Calculated properties

A F_S center in AgHS [C2/m] (1 in 16) was studied in r²SCAN+D3(BJ), where its ΔE_sub equals -0.36 eV.

Within PET-MAD-S 1.6 (machine-learned potential), a Li_Pd center in intermetallic Ba8Pd3Cu [R-3m] (1 in 6) is found to have a ΔE_sub of 1.95 eV.

A Nb_Mn center in CuAu-I-type PtMn (1 in 16) was studied in r²SCAN (remark: doubtful), where its ΔE_sub equals 0.38 eV.

A Cu_Ag center in intermetallic Pd2Au5Ag [Pbam] (1 in 4) was studied in r²SCAN, where its ΔE_sub equals 0.14 eV.

Within PBEsol, a Re_Ta center in M-type GdTaO4 (1 in 4) is found to have a ΔE_sub of 5.82 eV.

Mg substituting for Al (next to 8 Al and 4 Ti) in TiAl2 [I41/amd] (1 in 16) was studied in r²SCAN+SOC (remark: doubtful: it includes the strain energy of another functional's geometry), where its ΔE_sub equals 0.93 eV.

Within PET-OMat-S+D3(BJ) (machine-learned potential), a Rh_Zn center in zincblende ZnTe (1 in 16) is found to have a ΔE_sub of 1.99 eV.

A Hf_Ca center in CaLaAl2Si2 (calcium lanthanum aluminum silicide) [P-3m1] (1 in 4) was studied in OFR2, where its ΔE_sub equals 0.79 eV.